Computed values

gaseous C7H4F3 (SMILES FC(F)(F)c1[c]cccc1)
functional: ωB97M-V//ωB97X-D3(BJ)
remark: not checked against measurements
adiabatic electron affinity: 1.80 eV

gaseous SnCl2(OSiH3), name: dichloro(siloxo)tin
functional: ωB97M-V//ωB97X-D3(BJ)
remark: not checked against measurements
adiabatic electron affinity: 4.08 eV

gaseous AsH2I, name: iodoarsine
functional: ωB97M-V//ωB97X-D3(BJ)
remark: not checked against measurements
adiabatic electron affinity: 1.32 eV

gaseous TiMeCl, name: chloro(methyl)titanium
functional: CCSD(T)//ωB97X-D3(BJ)
remark: not checked against measurements; a ground state's spin is unsure; spin-contaminated
adiabatic electron affinity: 1.01 eV
first VDE of the corresponding monoanion: 1.05 eV

gaseous Nb(NtBu)Cl, name: (tert-butylimido)chloroniobium
functional: PBE0-D3(BJ)//ωB97X-D3(BJ)
remark: not checked against measurements; a ground state's spin is unsure
adiabatic electron affinity: 1.44 eV
first VDE of the corresponding monoanion: 1.81 eV

gaseous MoF5(NCO), name: pentafluoro(isocyanato)molybdenum
functional: ωB97M-V//ωB97X-D3(BJ)
remark: not checked against measurements; a structure keeps a stray imaginary mode
adiabatic electron affinity: 4.45 eV

gaseous SiMe2Cl2, name: dichlorodimethylsilane
functional: ωB97M-V//ωB97X-D3(BJ)
remark: the ion is at best metastable
adiabatic electron affinity: -0.19 eV

gaseous AlCl(hfac), name: chloro(hexafluoroacetylacetonato)aluminium
functional: ωB97M-V//ωB97X-D3(BJ)
remark: not checked against measurements; a ground state's spin is unsure
adiabatic electron affinity: 1.71 eV

gaseous Ga(Me-amd), name: (N,N'-dimethylacetamidinato)gallium
functional: ωB97M-V//ωB97X-D3(BJ)
remark: not checked against measurements; the ion is at best metastable; a dipole-bound anion wouldn't show in this basis
adiabatic electron affinity (rearranged anion): -0.27 eV

gaseous AlH2(OH), name: dihydrido(hydroxo)aluminium
functional: ωB97M-V//ωB97X-D3(BJ)
remark: not checked against measurements; the ion is at best metastable
adiabatic electron affinity: -0.06 eV
first VDE of the corresponding monoanion: 0.68 eV

gaseous ZrF4(NHMe2), name: (dimethylamine)tetrafluorozirconium
functional: r2SCAN-D4//ωB97X-D3(BJ)
remark: not checked against measurements; the ion is at best metastable; a dipole-bound anion wouldn't show in this basis
adiabatic electron affinity: -0.06 eV

gaseous SiCl2(NMe2)2, name: dichlorobis(dimethylamino)silane
functional: ωB97M-V//ωB97X-D3(BJ)
remark: not checked against measurements; the ion is at best metastable; a dipole-bound anion wouldn't show in this basis
adiabatic electron affinity: -0.26 eV

gaseous Ge(NMe2), name: (dimethylamido)germanium
functional: CCSD(T)//ωB97X-D3(BJ)
remark: not checked against measurements; a ground state's spin is unsure
adiabatic electron affinity: 0.32 eV
first VDE of the corresponding monoanion: 0.60 eV

gaseous Ru(MeCp)H, name: hydrido(methylcyclopentadienyl)ruthenium
functional: B2GP-PLYP-D3(BJ)//ωB97X-D3(BJ)
remark: not checked against measurements; a ground state's spin is unsure
adiabatic electron affinity: 0.46 eV
first VDE of the corresponding monoanion: 0.71 eV

gaseous CF2CFCCF2
functional: ωB97M-V//ωB97X-D3(BJ)
remark: not checked against measurements
adiabatic electron affinity: 2.31 eV

gaseous 4-MeOC6H4NH2, name: 4-methoxyaniline
functional: ωB97M-V//ωB97X-D3(BJ)
remark: not checked against measurements; the ion is at best metastable
adiabatic EA with the anion optimized to a complex of weakly interacting fragments: -0.59 eV
vertical detachment energy (VDE) of the anion as a loosely bound fragment complex: 2.37 eV

gaseous GaMe(dmp), name: (3-dimethylaminopropyl)(methyl)gallium
functional: ωB97M-V//ωB97X-D3(BJ)
remark: not checked against measurements
adiabatic electron affinity: 0.50 eV

gaseous In, name: indium atom
functional: ωB97M-V//ωB97X-D3(BJ)
remark: not checked against measurements; an atom's spin-orbit lowering may be too small
adiabatic electron affinity: 0.24 eV

gaseous ZnMe(OEt), name: ethoxo(methyl)zinc
functional: ωB97M-V//ωB97X-D3(BJ)
remark: not checked against measurements; the ion is at best metastable
adiabatic electron affinity: -0.17 eV
first VDE of the corresponding monoanion: 0.71 eV

gaseous SeH(SiH3), name: hydrido(silyl)selenium
functional: CCSD(T)//ωB97X-D3(BJ)
remark: not checked against measurements; the ion is at best metastable
adiabatic electron affinity: -0.30 eV
first VDE of the corresponding monoanion: 1.23 eV

gaseous MoMeF, name: fluoro(methyl)molybdenum
functional: r2SCAN-D4//ωB97X-D3(BJ)
remark: not checked against measurements; a ground state's spin is unsure
adiabatic electron affinity: 0.88 eV
first VDE of the corresponding monoanion: 2.00 eV

gaseous SiCl3I, name: trichloroiodosilane
functional: ωB97M-V//ωB97X-D3(BJ)
remark: not checked against measurements
adiabatic electron affinity: 1.18 eV
first VDE of the corresponding monoanion: 2.77 eV

gaseous GaMe(CH2SiMe3), name: methyl(trimethylsilylmethyl)gallium
functional: ωB97M-V//ωB97X-D3(BJ)
remark: not checked against measurements
adiabatic electron affinity: 1.19 eV

gaseous TeOBr, name: bromooxotellurium
functional: ωB97M-V//ωB97X-D3(BJ)
remark: not checked against measurements; a ground state's spin is unsure
adiabatic electron affinity: 2.29 eV
first VDE of the corresponding monoanion: 2.40 eV

gaseous SiH2Me, name: dihydrido(methyl)silicon
functional: B2GP-PLYP-D3(BJ)//ωB97X-D3(BJ)
adiabatic electron affinity: 0.99 eV

gaseous O2CH, name: the neutral radical of the formato ligand
functional: B2GP-PLYP-D3(BJ)//ωB97X-D3(BJ)
adiabatic electron affinity: 3.61 eV

gaseous Ta(NEt2)3, name: tris(diethylamido)tantalum
functional: ωB97M-V//ωB97X-D3(BJ)
remark: not checked against measurements; more diffuse functions might bind the anion more; the ion is at best metastable
adiabatic electron affinity: -0.14 eV

gaseous CF3SO3H, name: trifluoromethanesulfonic acid
functional: CCSD(T)//ωB97X-D3(BJ)
remark: not checked against measurements
adiabatic EA with the anion optimized to a complex of weakly interacting fragments: 1.79 eV
vertical detachment energy (VDE) of the anion as a loosely bound fragment complex: 5.19 eV

gaseous GeCpMe3, name: (cyclopentadienyl)trimethylgermane
functional: PBE0-D3(BJ)//ωB97X-D3(BJ)
remark: not checked against measurements; the ion is at best metastable
adiabatic EA with the anion optimized to a complex of weakly interacting fragments: -0.46 eV
vertical detachment energy (VDE) of the anion as a loosely bound fragment complex: 1.72 eV

gaseous TeOF3, name: trifluorooxotellurium
functional: PBE0-D3(BJ)//ωB97X-D3(BJ)
remark: this method's mean absolute error is over its lab check's limit
adiabatic electron affinity: 4.57 eV

gaseous HfCpBr2, name: dibromo(cyclopentadienyl)hafnium
functional: B2GP-PLYP-D3(BJ)//ωB97X-D3(BJ)
remark: not checked against measurements; a ground state's spin is unsure
adiabatic electron affinity: 0.86 eV
first VDE of the corresponding monoanion: 1.02 eV

gaseous Ir(dmae), name: (2-dimethylaminoethoxo)iridium
functional: r2SCAN-D4//ωB97X-D3(BJ)
remark: not checked against measurements; a ground state's spin is unsure
adiabatic electron affinity: 0.75 eV
first VDE of the corresponding monoanion: 1.06 eV